DFT results

We ran DFT-r2SCAN on a 2D sheet of NiC4N2H8O4 [C2/m, no. 12] (1 layer) (remark: doubtful) and found that its direction-averaged hole mass m_h (harmonic mean) is 1.107 m₀. We ran AM05 on Ba3Pd2Ag7 [R-3m, no. 166] and found that its electronic DOS in a window of about ±0.4 eV centered on the Fermi energy is 0.447 states/eV per atom. We ran DFT-PBEsol on AuCuSn [P4/nmm, no. 129] (remark: doubtful: two programs disagree under PBEsol) and found that its R(589 nm) is 78.69 % and its refractive index at 193 nm is 0.951. We ran DFT-r2SCAN on Y4Ni2SiGe3 [Cm] (remark: doubtful: it includes the strain energy of another functional's geometry) and found that its Y2NiSi2–Y2NiGe2 mixing energy (C2/m endmembers as reference) is 6.722 meV per atom. When a titanium-on-molybdenum substitution (Ti_Mo) in V3W3Mo [P-1, no. 2] (1 in 4) is calculated with DFT-HSE06 (remark: doubtful: it includes the strain energy of another functional's geometry), the substitution energy is 0.6 eV. We ran r2SCAN+D3(BJ) on NbW3S6Te2 [P3m1, no. 156] and found that its lattice parameter a is 3.295 Å and its c lattice constant is 25.39 Å. We ran N12 on P substituting for Se (next to 2 Pb and 3 Sn) in PbSnSSe [Cm] (1 in 6) and found that its calculated maximum bandgap in the neighbourhood of the Fermi energy is 0.504 eV and its calculated energy separation between the highest filled and lowest empty states is 0.000 eV. When the (100) surface of B2NP [Pmn21] (10.0 Å film) is calculated with HISS, the calculated direct band gap is 3.029 eV.